Simulation summary

OsCsBr6 (R-3m, no. 166) | MACE-MPA-0 (machine-learned potential) | formation energy -0.76 eV per atom
Al5NiWTi (P2, no. 3), ε = +3% along [010], all other strain components zero | PET-OMat-S (machine-learned potential) | energy relative to the unstrained cell 11.04 meV/atom | uniaxial stress, positive in tension 7.558 GPa
Mg2SnCdTe4 (I-4, no. 82) | DFT (LDA) | hole mass (harmonic mean over directions) 0.522 m_e
ZnBaO2 (P3121, no. 152) | DFT (LDA) | calculated smallest direct gap 2.308 eV
ErRbS2 (P63/mmc, no. 194), in the unit cell of CsErS2 | HISS | calculated band gap 3.68 eV
delafossite GaCuO2 | hybrid DFT (HSE06) (remark: doubtful: two programs disagree under PBEsol) | hole mass (harmonic mean over directions) 2.315 m_e
TiTa7 (P4/mmm), -1% uniaxial strain along [001] | EAM (force field) | volume 17.9 Å³ per atom
ordered PbZnSe0.5Te1.5 (P3m1, no. 156) | DFT (LDA) | electron effective mass 0.10 electron masses